Calculated properties

Within LDA, Pb2HgO2I2 [C2/m] is found to have a volume of 24.2 Å³/atom.

Within r²SCAN, Al5P4As [Imm2] (8 GPa) is found to have a volume of 19.4 Å³/atom.